At the DFT-PBEsol level, the (100) LaAu2GaSn surface (space group P4/nmm, #129) (film thickness 9.1 Å) shows a density of states within about 0.2 eV of the Fermi level of 0.622 states/eV per atom.
At the r2SCAN+rVV10 level, Y4AgZn (space group P4/mmm, #123) shows a density of states within about 0.2 eV of the Fermi level of 1.282 states/eV per atom.
At the SCAN+rVV10 level, the (110) TaPt surface (space group P4/nmm, #129) (film thickness 14.2 Å) (remark: doubtful) shows a density of states within about 0.2 eV of the Fermi level of 0.597 states/eV per atom.
According to DFT-PBEsol, a (110)-oriented slab of Ir4Co5 (around 11 Å thick, {100} surface in the parent cubic setting, substitutional Ru on the outermost Co sites) has a density of states within about 0.2 eV of the Fermi level of 1.419 states/eV per atom, a spin polarisation near the Fermi level of -11.09 % and a largest spin moment on one atom of 1.393 μB.
At the DFT-r2SCAN level, CaAg2Ga2 (space group P4/nmm, #129) shows a density of states within about 0.2 eV of the Fermi level of 0.422 states/eV per atom.
According to mBEEF, the (10-11) surface of Nb2W5 (space group R-3m) (7.6 Å film) has a density of states within about 0.2 eV of the Fermi level of 0.883 states/eV per atom.
According to DFT-r2SCAN, the (11-20) Nb4GaC2P surface (space group P-6m2, #187) (film thickness 6.4 Å) has a density of states within about 0.2 eV of the Fermi level of 0.608 states/eV per atom.
According to DFT-r2SCAN, the (110) Ti2TaNi surface (space group P4/mmm, #123) (film thickness 4.2 Å) has a density of states within about 0.2 eV of the Fermi level of 1.337 states/eV per atom.